Br/Mo(110) at a coverage of 1.2 atoms/nm², recoil ejection of MoBr from the surface, kick along the outward normal to the group MoBr as a whole with ligands that it shared with its neighbours, which has 10 Mo-Mo and 2 Br-Mo bonds to the surface and whose Mo lies 2.09 Å below the highest atom, 0.84 nm² cell at 0 K, one trajectory after a recoil of 9.467 eV by r²SCAN molecular dynamics => F_restoring on MoBr at t = 16.59 fs 3.03 eV/Å, F_restoring on MoBr at t = 34.85 fs 3.11 eV/Å, F_restoring on MoBr at t = 54.97 fs 2.82 eV/Å, F_restoring on MoBr at t = 77.32 fs 2.31 eV/Å, F_restoring on MoBr at t = 101.84 fs 2.22 eV/Å, F_restoring on MoBr at t = 132.19 fs 1.95 eV/Å